Within HSE, Mn₄AlFeCo₂C₈ in C2, no. 5 (remark: doubtful) is found to have a cell volume per atom of 10.7 Å³ per atom. Within GGA-PBEsol, Ni(Ru) in Sr₂RuNbO₆ in Fm3̄m, no. 225 (substitution level 1/4) is found to have a density of states within about 0.4 eV of the Fermi energy of 0.383 states/eV per atom, an electron spin polarization in an energy window around E_F of -13.64 %, a total magnetization of the cell of 3.419 μB and a largest on-site spin moment of 1.579 μB. Y(Sr) in SrBi₂O₄ in C2/m, no. 12 (substitution level 1/4) was studied in PET-OMat-S (machine-learned potential) (remark: doubtful: it includes the strain energy of another functional's geometry), where its ΔE_sub equals -1.95 eV. Within r²SCAN, Ti₃VO₈ in Immm, no. 71 is found to have a largest on-site spin moment of 0.853 μB. Ag₂GeTe₃ in Cmc2₁, no. 36 was studied in HSE, where its calculated lowest direct bandgap equals 0.725 eV and its directionally averaged hole effective mass (harmonic mean) equals 0.263 m0. Within HSE, neutral Va(Ca) in ordered Ba₀.₇₅Ca₀.₂₅ in Fm3̄m, no. 225 (calculated in a cell of 32 atoms) is found to have a density of states within about 0.4 eV of the Fermi energy of 1.312 states/eV per atom. Pb substituting for Sn in Ag5Sn in R32 (12.5% Pb) was studied in r2SCAN+SOC, where its density of states within about 0.4 eV of the Fermi energy equals 0.263 states/eV per atom. Within HSE, KLiSeO4 in Imm2 is found to have an effective mass of electrons of 0.60 m0. Ba₅Co₅O₁₄ in P3̄m1, no. 164 was studied in r2SCAN+rVV10, where its largest on-site spin moment equals 2.896 μB. The (110) surface of PtZnIn in F-43m (10.9 Å film) was studied in r2SCAN+SOC (remark: doubtful: it includes the strain energy of another functional's geometry), where its surface energy γ equals 1.01 J/m². Within r²SCAN, CaLa2RhS6 in R-3 is found to have a formation enthalpy of -1.74 eV per atom. Within mBEEF, In₃TeSeS₂ in P1̄, no. 2 is found to have a density of states within about 0.4 eV of the Fermi energy of 0.204 states/eV per atom.